Computed values

Within HSE06-D3(BJ)//r²SCAN+rVV10, the etch step (*O)2SiF(OH) + HF(g) + H2O(g) → (*O)SiF2(OH) + *OH + H2O(g) (HF breaking the Si-O back bond, with H2O as the proton's relay) on OH-covered amorphous SiO2 (4.1 nm⁻²) (at a site where one Si atom starts bonded to F at 1.59, O at 1.59, O at 1.61, O at 1.63 Å, 1.45 nm² cell) (remark: r2SCAN+rVV10 missed its lab check on barriers; one patch of a glass that a learned potential made; one site of one small amorphous model; the reference surface relaxed to a lower form; the surface is metastable, as it has a lower form) is found to have an activation barrier relative to the adsorbed state of 0.43 eV.